According to DFT (PBEsol), MnNiSi4 in #123 has a calculated energy band gap of 0.00 eV.
At the optB88-vdW level, Pt3Si in C2/m shows a D(E) averaged from about 0.2 eV below to about 0.2 eV above EF of 0.213 states/eV per atom.
At the r2SCAN+rVV10 level, TaPt2S2Se4 in #156 shows a mean atomic volume of 21.3 Å^3/atom.
At the r2SCAN+D3(BJ)-ATM level, C14H4O12 in #2 shows a hole effective mass mh* harmonically averaged over directions of 1.789 m0.
According to MS0, YAlCO in #166 (uniaxial strain ε = -0.8% along [11-20]) (remark: doubtful) has an electron band mass of 0.40 m0.
According to r2SCAN meta-GGA, CsYMnCl6 in P-31c has a net spin moment of 0.56 Bohr magnetons per atom.
At the HSE06 hybrid DFT level, ScSb2O4Cl in #123 shows an E_form of -2.04 eV/atom.
At the PET-MAD-S 1.6 (machine-learned potential) level, In3Ga2As3Sb2 in #119 (remark: without LO-TO splitting) shows a highest Γ-point phonon frequency of 246 cm-1.
According to MS0, V2Ti2O7 in C2/m has a largest on-site spin moment of 1.846 μ_B.
At the r2SCANh level, Li2MnBr5 in #8 shows a calculated energy band gap of 1.57 eV.
According to PET-MAD-S 1.6 (machine-learned potential), Pd6PTe2 in #107 (remark: without LO-TO splitting) has a highest Γ-point phonon frequency of 223 cm-1.
At the GFN1-xTB (tight binding) level, Si2GeC3 in #8 shows a calculated energy band gap of 2.43 eV.
At the optB86b-vdW level, MoAu5 in Cmmm (remark: not the ground state) shows a D(E) averaged from about 0.2 eV below to about 0.2 eV above EF of 0.772 states/eV per atom, an electron spin polarization in an energy window around EF of -13.38 % and a largest on-site spin moment of 1.714 μ_B.
According to rev-vdW-DF2, Bi6Se4S2Te3 in #2 has a mean atomic volume of 30.3 Å^3/atom.
At the MS-B86bl level, LaIrSbO6 in #163 shows a calculated energy band gap of 0.00 eV.
According to HSE06 hybrid DFT, MgInSnAs in P4mm (remark: doubtful: it includes the strain energy of another functional's geometry) has an E_form of -0.07 eV/atom.
At the GW (G0W0 from PBE) level, YO in Fm-3m shows a calculated energy band gap of 0.00 eV.
According to HSE06 hybrid DFT, MgSb4O8 in #2 has a mean atomic volume of 14.4 Å^3/atom.
At the HSE06 hybrid DFT level, PbSnS2 in #38 (-1% isotropic strain within the (001) plane) (remark: doubtful: the k-points may have missed a band edge, or a crossing of bands) shows a calculated direct gap Eg,dir of 1.516 eV.
According to DFT (PBEsol), TlBi2 in #191 has a mean atomic volume of 30.6 Å^3/atom.
According to rev-vdW-DF2, ordered In0.75Ga0.25S in #8 (+2% biaxial (100) strain at constant perpendicular cell length) has an electron band mass of 0.11 m0.
At the r2SCAN meta-GGA level, HfPd7 in #225 (at a pressure of 1.5 GPa) shows a D(E) averaged from about 0.2 eV below to about 0.2 eV above EF of 0.802 states/eV per atom.
At the GFN1-xTB (tight binding) level, SiC in P3m1 shows an electron band mass of 0.60 m0. Experimentally, SiC (phase not stated) has an electron mass of 0.6 m_e.
At the DFT (PBEsol) level, RhPdNi2Si2 in #99 shows an E_form of -0.75 eV/atom.